## gaseous IO2⁻, singlet, anion of: iodine dioxide
ωB97X-D3(BJ) results
iodine–oxygen distance (centre to ligand): 1.846 Å
angle O-I-O: 108 deg